First-principles data

We ran r2SCAN on Li4Nb2O5 in Pmm2 and found that its net spin moment is 0.00 μB per atom.
When LiHf2ReO8 in P2/c is calculated with r²SCANh, the calculated bandgap is 2.85 eV.
When Ni4RhH4 in I4/m is calculated with r2SCAN (remark: the magnetic order is undecided), the net spin moment is 0.18 μB per atom.
We ran r2SCAN on Ti2RuOs3Ge2 in Pn-3m and found that its net spin moment is 0.00 μB per atom.
When cubic yttrium hydride oxide in F-43m is calculated with HSE06, the calculated bandgap is 4.97 eV. Experiment gives YHO (fcc) an optical gap of 3.6 eV (film, direct allowed transitions, approximate value).
When the Ti3Pt(110) surface in Pm-3m is calculated with r2SCAN, the E_surf is 2.06 J/m^2.
When Rb2AgVTe4 in Fddd is calculated with PBE, the formation energy per atom is -0.59 eV atom⁻¹.
When K3PdH5 in P4/mbm is calculated with PBE, the calculated density is 2.34 g/cc, the energy above the convex hull of competing phases is 7 meV atom⁻¹ and the crystal binding energy relative to isolated atoms is 2.23 eV atom⁻¹.
We ran r2SCAN on Y4Cu3Al5 in P2/m and found that its calculated density is 5.01 g/cc, its crystal binding energy relative to isolated atoms is 4.30 eV atom⁻¹ and its Fermi-level density of states is 0.67 per eV per atom.
When BaYCu2O5 in P4/mmm is calculated with r2SCAN, the maximum local magnetic moment is 0.64 μB, the μ0M is 0.00 T, the abs(P(EF)) is 0.0 % and the energy by which FM order is favored over the best competing order is -71 meV per magnetic atom.
We ran rev-vdW-DF2 on Mg(OH)2 (magnesium dihydroxide) in Cmc2_1 and found that its net spin moment is 0.00 μB per atom.
We ran r²SCAN+U on LiCrO2 (lithium chromium oxide) in I4_1/amd and found that its net spin moment is 0.00 μB per atom.